DFT results

Calculations on the reaction Al(N(CH3)2)(dmap)* → Al(dmap)* + N(CH3)2* on Al-terminated NiAl(100) (dmap: 1-dimethylamino-2-propoxide) with harmonic transition-state theory on rev-vdW-DF2 (remark: this method missed its lab check on barriers) yield a base-10 logarithm of the forward reaction rate constant in s⁻¹ at 200 °C of 6.2, a base-10 logarithm of the forward reaction rate constant in s⁻¹ at 300 °C of 7.5, a base-10 logarithm of the forward reaction rate constant in s⁻¹ at 400 °C of 8.4 and a lg(k_rev/s⁻¹) at 300 °C, site-normalised, unit coverages of 5.6.
With r²SCAN-D4/SMD//B3LYP-D4, we obtain for the aqueous cleavage of the Ge-O bond of Ge(GeH3)3-OGeH3 (a cluster model of germanium's native oxide) by HF2⁻ (3 further explicit waters, etchant at 1 mol/L, associative path) (remark: this method missed its lab check; the change with temperature is unreliable) a base-10 logarithm of the per-bond Eyring rate in s⁻¹ at 80 °C and an etchant concentration of 1 mol L⁻¹ of 1.8.
With r²SCAN with semicore states, we obtain for an O atom (bonded to 2 In and 2 Ga at 1.87 to 2.40 Å) in amorphous In-Ga-Zn oxide (In:Ga:Zn = 5:1:6) (defect-free, quenched sample 6) (remark: such values missed their lab check; a learned potential made the glass) a ¹⁷O NMR quadrupolar coupling parameter C_Q of 3.03 MHz.
Calculations on the reaction AlF* + H* → Al* + HF* on Al-terminated Ni2Al3(10-11) with rev-vdW-DF2 (remark: this method missed its lab check; a lower path, on which other bonds change too, may exist) yield an activation barrier with respect to the separately adsorbed reactants of 2.59 eV.
Calculations on the reaction Ti(N(CH3)2)3* → Ti(N(CH3)2)2* + N(CH3)2* on Si/Ti-terminated Ti5Si3(0001) with RPBE//rev-vdW-DF2 (remark: the program warned about an electronic state) yield an Ea from the adsorbed reactant of 0.27 eV.
With transition-state theory on RPBE with PBEsol's prefactor, we obtain for a single Bi adatom at a B step (with a triangular microfacet) of Rh(111) (remark: the same calculation in r2SCAN+rVV10 missed its lab check on barriers; only a scale, as the barrier is under 3 kT) an on-terrace surface-diffusion hopping rate per path at 400 °C of 6.8e+10 s⁻¹.
With r²SCAN+rVV10, we obtain for a short-circuited W(110)/Hf₀.₅Zr₀.₅O₂(001)/W(110) capacitor with a polar Pca2_1 film (8 cation planes thick, ordered alloy, bcc W strained to fit the film, abrupt single-domain model, polarization counted from cubic fluorite, with Ta in place of the metal of the electrode's first plane at its top interface, polarized away from the top interface, at the interface that the polarization points away from) (remark: not checked against measurements) an area-normalised count of contacts from film zirconium to electrode tantalum of 13.9 per nm², a shortest Zr(film)–Ta(electrode) distance of 3.08 Å and an interatomic distance averaged over Zr(film)···Ta(electrode) contacts of 3.49 Å.
Calculations on HfO₂ (polar orthorhombic Pca2₁) doped with Be on 3.12% of the cation sublattice and charge-balanced by vacancies on 1.56% of O sites (clamped to the polar phase's (001) plane at +2% biaxial strain, in its own lowest orientation, one quasi-random Hf31BeO63 cell) with r2SCAN (remark: not checked against measurements) yield a computed Eg (counting any defect levels) of 4.40 eV.
Calculations on H interstitial near the interface between Al₂O₃ and In-terminated InP(001) (1.7 Å into the InP from interface 2, the lower cation-terminated (001) face of InP against Al2O3, bonded to 1 P at charge +1, bonded to 1 P at charge -1) with HSE06 (remark: one site in one model; its depth differs with its charge; this method missed its lab check) yield a defect effective U parameter centered on charge state 0 of -0.19 eV.
Calculations on LaCu₂Si₂ in I4/mmm, No. 139 with PBEsol + Boltzmann transport (remark: the same calculation in r2SCAN missed its lab check) yield an EMFP at 295 K, ∥ a (ρλ product / phonon-limited resistivity) of 13.2 nm, an electron mean free path λ along c at 295 K, from the ρλ product and the phonon-limited resistivity of 11.7 nm, a current-weighted average electronic mean free path in the a direction at 295 K of 14.1 nm and a current-weighted electron mean free path along the c axis at 295 K of 12.9 nm.
Calculations on an In atom (bonded to 6 O; 3.36 Å from the defect) at an O vacancy holding one H (charge -1; as H on metal; the missing O was bonded to 2 In and 1 Ga; nearest metals In at 2.0 Å, In at 2.1 Å, Ga at 2.1 Å, Zn at 2.7 Å and Zn at 3.2 Å) in a-InGaZnO (In:Ga:Zn = 2:1:1) with HSE06 on r²SCAN geometries (remark: such values missed their lab check, which had only other elements; a learned potential made the glass; it may ionize in a larger cell; metals trap two of the electrons, and in HSE06 such forms are almost never as stable as charge +1) yield a C_Q (e²qQ/h) of ¹¹⁵In of -274 MHz.
Calculations on the gas-phase silylation Pt(CH3)2(cod) + SiH2Cl2 → Pt(SiHCl2)(CH3)(cod) + CH4 (cod: 1,5-cyclooctadiene) with ωB97M-V//ωB97X-D3(BJ) (remark: not checked against measurements) yield an enthalpy of the singlet transition state for step 2 of 2 relative to the separated reactants at 298 K of 32.6 kJ/mol.